Q: What does HSE06 on r²SCAN geometries give for an O atom (bonded to 3 In and 1 Zn; 2.65 Å from the defect) at an O vacancy with one H 4.1 Å away (charge +1; as H on metal; the missing O was bonded to 4 In; the metals nearest to the vacant site are In at 2.2 Å, In at 2.3 Å, In at 2.5 Å, In at 2.7 Å and Zn at 2.9 Å) in amorphous InZnO_x (In/Zn = 5/1) (remark: such values missed their lab check; a learned potential made the glass)?
A: The ¹⁷O quadrupole coupling constant (C_Q) is -2.05 MHz.

Q: What does r²SCAN with semicore states give for an O atom (bonded to 1 In, 1 Ga and 2 Zn at 1.90 to 2.18 Å) in amorphous oxide with a metal composition of In:Ga:Zn = 2:1:3 (pristine, quenched model 5) (remark: such values missed their lab check; a learned potential made the glass; the sign means little, as η is near 1)?
A: The ¹⁷O quadrupole coupling constant (C_Q) is 1.70 MHz.

Task: estimate the HSE06 on r²SCAN geometries result for an O atom (bonded to 2 In and 1 Ga; 2.69 Å from the defect) at interstitial H (charge -1; as H on metal; nearest metals Ga at 1.6 Å, In at 2.1 Å, Ga at 3.0 Å, Ga at 3.1 Å and Ga at 3.4 Å) in amorphous InGaO_x (In/Ga = 2/1) (remark: such values missed their lab check; a learned potential made the glass; usually not the lowest form at this charge).
Answer: ¹⁷O quadrupole coupling constant (C_Q) 4.85 MHz

Q: What does HSE06 on r²SCAN geometries give for an O atom (neighbours Ga at 1.85 Å (which has 4 O), Ga at 1.85 Å (4 O), Ga at 1.97 Å (5 O); 2.5 Å from the defect) at an O vacancy (charge 0; the missing O was bonded to 3 Ga; nearest metals Ga at 1.5 Å, Ga at 2.0 Å, Ga at 2.1 Å, In at 3.5 Å and Ga at 3.7 Å) in amorphous InGaO_x (In/Ga = 1/5) (remark: such values missed their lab check; a learned potential made the glass; the sign means little, as η is near 1)?
A: The ¹⁷O quadrupole coupling constant (C_Q) is 6.05 MHz and the electric field gradient asymmetry parameter is 0.90.